{"formula": "monoclinic As₂Te₃", "case": "Hf-for-As substitution (Hf_{As}), 4i site, CN = 6 (Te), mean d = 2.87 Å", "xc": "DD-RSH-CAM", "nearest-neighbour Hf–Te distance, charge state +1 [Å]": 2.83, "Hf off-site displacement, q = +1 [Å]": 0.21}
{"formula": "BiSbTe3", "sg": "P2/m", "case": "Hf on Bi's site, an ordered alloy", "xc": "DD-RSH-CAM", "nearest-neighbour Hf–Te distance, charge state +1 [Å]": 2.91, "Hf off-site displacement, q = +1 [Å]": 0.24}